Computed values

crystal  symmetry  theory  remark  net magnetic moment μ [μB/atom]
strontium zinc iodide (Sr$_{2}$ZnI$_{6}$)  P$\bar{1}$, #2  r2SCAN meta-GGA  -  0.00
Cu$_{3}$Ge$_{10}$Ni$_{9}$Si$_{2}$  P3, #143  r2SCAN+rVV10  -  0.00
Au2IrO3  C2/m  r2SCAN meta-GGA  the magnetic order is undecided  0.01
scandium gallium titanium oxide (Sc$_{2}$GaTiO$_{6}$)  P$\bar{3}$1c, #163  r2SCAN+U  -  0.00